Task: estimate the MACE-MPA-0 (machine-learned potential) result for the 4H-carborundum (101̄0) surface (5.3 Å film with H-terminated surfaces).
Answer: excess energy per unit surface area vs. the bulk and free H₂ molecules -0.429 J m-2

Task: estimate the PBEsol result for the (111) surface of alpha-Sn (Fd-3m) (15.1 Å film, hydrogen-capped).
Answer: excess energy per unit surface area vs. the bulk and free H₂ molecules 0.397 J m-2

Q: What does LDA give for the (110) face of Si (elemental silicon) (5.8 Å film with H-terminated surfaces)?
A: The excess energy per unit surface area vs. the bulk and free H₂ molecules is -0.017 J m-2.

Q: What does PET-OMAD-S (machine-learned potential) give for the ordered Si₀.₅Ge₀.₅ (112̄0) surface (P3̄m1) (9.9 Å film with H-terminated surfaces)?
A: The excess energy per unit surface area vs. the bulk and free H₂ molecules is 0.214 J m-2.

Q: What does vdW-DF give for the (10-10) surface of lonsdaleite (C) (P63/mmc) (8.7 Å film, hydrogen-capped) (remark: doubtful: it includes the strain energy of another functional's geometry)?
A: The excess energy per unit surface area vs. the bulk and free H₂ molecules is -0.436 J m-2.

Q: What does PBE give for the SnSi₂Ge₃ (100) surface (I4̄m2) (4.0 Å film with H-terminated surfaces) (remark: doubtful: it includes the strain energy of another functional's geometry)?
A: The excess energy per unit surface area vs. the bulk and free H₂ molecules is 0.152 J m-2.

Task: estimate the PET-OMAD-S (machine-learned potential) result for the zincblende Sn₀.₅Ge₀.₅ (110) surface (10.8 Å film with H-terminated surfaces).
Answer: excess energy per unit surface area vs. the bulk and free H₂ molecules 0.422 J m-2

Q: What does PBEsol give for the ordered Sn₀.₂₅Si₀.₂₅Ge₀.₅ (100) surface (Pmn2₁) (8.2 Å film with H-terminated surfaces)?
A: The excess energy per unit surface area vs. the bulk and free H₂ molecules is 0.292 J m-2.

Q: What does MACE-MPA-0 (machine-learned potential) give for the (110) surface of Ge (Ia-3) (4.9 Å film, hydrogen-capped)?
A: The excess energy per unit surface area vs. the bulk and free H₂ molecules is 0.220 J m-2.

Task: estimate the SevenNet-l3i5 (machine-learned potential) result for the ordered Si₀.₅Sn₀.₅ (010) surface (Amm2) (12.7 Å film with H-terminated surfaces).
Answer: excess energy per unit surface area vs. the bulk and free H₂ molecules 0.652 J m-2

Q: What does LDA give for the ordered Ge₀.₂₅Si₀.₇₅ (100) surface (Fmm2) (9.7 Å film with H-terminated surfaces)?
A: The excess energy per unit surface area vs. the bulk and free H₂ molecules is 0.065 J m-2.

Task: estimate the PBEsol result for the Si₃GeSn₂ (112̄0) surface (P3m1) (8.2 Å film with H-terminated surfaces).
Answer: excess energy per unit surface area vs. the bulk and free H₂ molecules 0.068 J m-2

Q: What does PBEsol give for the SnSi₅ (010) surface (Imm2) (11.9 Å film with H-terminated surfaces)?
A: The excess energy per unit surface area vs. the bulk and free H₂ molecules is 0.186 J m-2.

Task: estimate the PET-OMAD-S (machine-learned potential) result for the (100) surface of SnSi2 (I-4m2) (8.2 Å film, hydrogen-capped).
Answer: excess energy per unit surface area vs. the bulk and free H₂ molecules 0.212 J m-2

Q: What does PET-OMat-S (machine-learned potential) give for the GeSi₅ (100) surface (Imm2) (5.8 Å film with H-terminated surfaces)?
A: The excess energy per unit surface area vs. the bulk and free H₂ molecules is 0.104 J m-2.

Task: estimate the PBE+D3 result for the (11-20) surface of Sn2SiGe3 (P3m1) (6.3 Å film, hydrogen-capped) (remark: doubtful: it includes the strain energy of another functional's geometry).
Answer: excess energy per unit surface area vs. the bulk and free H₂ molecules 0.380 J m-2

Q: What does PBEsol give for the (11-20) surface of Si2GeSn (P3m1) (8.1 Å film, hydrogen-capped)?
A: The excess energy per unit surface area vs. the bulk and free H₂ molecules is 0.221 J m-2.

Q: What does PBEsol give for the (001) surface of Ge2Si (C2/c) (16.2 Å film, hydrogen-capped)?
A: The excess energy per unit surface area vs. the bulk and free H₂ molecules is 0.245 J m-2.

Task: estimate the PET-OMAD-S (machine-learned potential) result for the Si₃Ge₂Sn (112̄0) surface (P3m1) (4.0 Å film with H-terminated surfaces).
Answer: excess energy per unit surface area vs. the bulk and free H₂ molecules 0.202 J m-2

Q: What does PBEsol give for the ordered Sn₀.₂₅Si₀.₇₅ (112̄0) surface (P3m1) (10.0 Å film with H-terminated surfaces)?
A: The excess energy per unit surface area vs. the bulk and free H₂ molecules is 0.118 J m-2.

Task: estimate the PBEsol result for the SnGe₅ (010) surface (Imm2) (18.5 Å film with H-terminated surfaces).
Answer: excess energy per unit surface area vs. the bulk and free H₂ molecules 0.390 J m-2

Q: What does LDA give for the SnGeSi₄ (010) surface (Imm2) (8.0 Å film with H-terminated surfaces) (remark: doubtful: it includes the strain energy of another functional's geometry)?
A: The excess energy per unit surface area vs. the bulk and free H₂ molecules is 0.036 J m-2.

Q: What does LDA give for the Si₅C (100) surface (I4̄m2) (7.1 Å film with H-terminated surfaces) (remark: doubtful: it includes the strain energy of another functional's geometry)?
A: The excess energy per unit surface area vs. the bulk and free H₂ molecules is -0.558 J m-2.

Q: What does PET-MAD-S 1.6 (machine-learned potential) give for the ordered Sn₀.₁₂₅Si₀.₈₇₅ (010) surface (Cmm2) (19.0 Å film with H-terminated surfaces)?
A: The excess energy per unit surface area vs. the bulk and free H₂ molecules is 0.454 J m-2.